Calculated properties

DFT (LDA) run on Ga₃AlTeS₂Se [Cm] (remark: doubtful: it includes the strain energy of another functional's geometry) finished: mixing energy relative to AlGa₃Te₃Se and AlGa₃S₃Se in the P3m1 structure = 17.53 meV atom⁻¹